First-principles data

With LDA, we obtain for the (001) face of Ta3Ge4Si2 (space group #5) (13.4 Å film) a DOS within ~0.2 eV of E_F of 0.627 states/eV per atom.

With PBE, we obtain for the (100) face of cobalt nickel silicide Co2NiSi6 (space group #139) (3.8 Å film) a DOS within ~0.2 eV of E_F of 0.516 states/eV per atom.

With PBEsol, we obtain for the (11-20) face of tantalum tungsten molybdenum phosphide TaWMoP3 (space group #156) (4.8 Å film) a DOS within ~0.2 eV of E_F of 0.486 states/eV per atom.

With PBEsol, we obtain for the (010) surface of AuGa (space group Pnma) (5.6 Å film) (remark: doubtful) a DOS within ~0.2 eV of E_F of 0.325 states/eV per atom.

Calculations on the (001) face of titanium nitride TiN (4.2 Å film) with LDA yield a DOS within ~0.2 eV of E_F of 0.537 states/eV per atom.

With PBE, we obtain for the (010) surface of W2MoCrN4 (space group Cm) (4.2 Å film) a DOS within ~0.2 eV of E_F of 0.616 states/eV per atom, a spin polarisation near the Fermi level of 24.78 % and a highest spin moment of any atom of 1.101 μB.

Calculations on the (001) face of C11b WSi2 (11.7 Å film) with PBEsol yield a DOS within ~0.2 eV of E_F of 0.506 states/eV per atom.

With PBE+D4, we obtain for Au3Bi intermetallic (space group #59) a DOS within ~0.2 eV of E_F of 0.441 states/eV per atom.

With r2SCAN, we obtain for the (100) surface of Ru3RhCo2Al6 (space group P2/m) (18.6 Å film) a DOS within ~0.2 eV of E_F of 0.549 states/eV per atom.

With r2SCAN, we obtain for the (001) face of NaCl-type YSb (18.6 Å film) a DOS within ~0.2 eV of E_F of 0.078 states/eV per atom.

With PBEsol, we obtain for T′-La2CuO4 (space group I4/mmm) (remark: doubtful) a DOS within ~0.2 eV of E_F of 0.126 states/eV per atom.

With LDA, we obtain for the (111) face of Al (13.8 Å film) a DOS within ~0.2 eV of E_F of 0.440 states/eV per atom.

With PBE, we obtain for VCoAg (space group Imm2) (remark: doubtful) a DOS within ~0.2 eV of E_F of 1.021 states/eV per atom and a ⟨v_F⟩ of 1.786 10⁵ m/s.

Calculations on the zirconium platinum silicide ZrPtSi2 (space group #31) with optB86b-vdW yield a DOS within ~0.2 eV of E_F of 0.284 states/eV per atom.

With PBEsol, we obtain for the (001) face of ZnAl2 intermetallic (space group #71) (4.2 Å film) a DOS within ~0.2 eV of E_F of 0.443 states/eV per atom.

Calculations on B2 IrAl with PBE (remark: doubtful) yield a DOS within ~0.2 eV of E_F of 0.260 states/eV per atom.

With optB88-vdW, we obtain for a sheet of TaSe2 (space group P63/mmc) (2 layers) a DOS within ~0.2 eV of E_F of 0.829 states/eV per atom.

With PBEsol, we obtain for the (110) face of B2 CaCd (space group #221) (8.0 Å film) (remark: doubtful) a DOS within ~0.2 eV of E_F of 0.801 states/eV per atom.

Calculations on NiAl2 (space group Immm) with LDA yield a DOS within ~0.2 eV of E_F of 0.263 states/eV per atom and a ⟨v_F⟩ of 7.870 10⁵ m/s.

Calculations on the (100) face of strontium silver cobalt arsenide SrAgCoAs2 (space group #129) (4.4 Å film) with PBE yield a DOS within ~0.2 eV of E_F of 0.724 states/eV per atom.

Calculations on the (10-10) face of ordered Hf0.5Zr0.5C (space group #166) (4.8 Å film) with PBE yield a DOS within ~0.2 eV of E_F of 0.900 states/eV per atom.

Calculations on the (001) face of β-W (5.7 Å film) with PBEsol (remark: doubtful) yield a DOS within ~0.2 eV of E_F of 1.145 states/eV per atom.

Calculations on Si2CGe (space group #160) with PBE yield a DOS within ~0.2 eV of E_F of 0.215 states/eV per atom.

With PBE, we obtain for the (010) surface of CoNiGeSi (space group Pmc21) (5.8 Å film) a DOS within ~0.2 eV of E_F of 0.458 states/eV per atom.